Calculated properties

compound & space group & method & remark & formation enthalpy [eV atom⁻¹] \\
\hline
monoclinic Pt$_3$Co$_8$ & No. 12 & r2SCAN meta-GGA & - & -0.1 \\
orthorhombic Fe$_3$Ce$_2$LaGe$_9$ & No. 42 & r2SCAN meta-GGA & - & -0.4 \\
InGa2Al3P6 & C2 & WC & doubtful: it includes the strain energy of another functional's geometry & -0.5 \\
tetragonal MoTi$_2$Ge$_2$ & No. 127 & DFT-LDA & doubtful: it includes the strain energy of another functional's geometry & -0.6 \\
trigonal PbSn$_2$P$_2$Se$_6$ & No. 147 & PET-OMAD-S (machine-learned potential) & - & -0.2 \\
orthorhombic AlGaNiRu & No. 47 & SevenNet-l3i5 (machine-learned potential) & - & -0.6 \\
hexagonal BaKSb & No. 194 & PBEsol+D3 & doubtful: it includes the strain energy of another functional's geometry & -0.8 \\
trigonal ordered Hf$_{0.5}$Zr$_{1.5}$C & No. 164 & vdW-DF-cx & doubtful: it includes the strain energy of another functional's geometry & -0.7 \\
LiAgAlGaS4 & I-4 & DFT (PBEsol) & - & -0.9 \\
Ga2TeSe & P3m1 & r²SCAN+D3(BJ) & - & -0.5 \\
monoclinic NiZr$_2$S$_4$ & No. 8 & r2SCAN meta-GGA & - & -1.6 \\
monoclinic SnTiSe$_4$ & No. 13 & rVV10 & - & -0.6 \\